Calculated properties

Al1 Ba2 P1 Si1 (space group P2₁/m) by r²SCAN+rVV10 -> average Bader volume per Ba atom 30.5 Å3, average Bader volume per Al atom 13.3 Å3, average Bader volume per Si atom 48.9 Å3, average Bader volume per P atom 37.6 Å3
Cs₈CmO₆ (space group P1̄) by r²SCAN+rVV10 -> average Bader volume per Cs atom 36.3 Å3, ⟨V_Bader⟩(Cm) 16.7 Å3, average Bader volume per O atom 16.9 Å3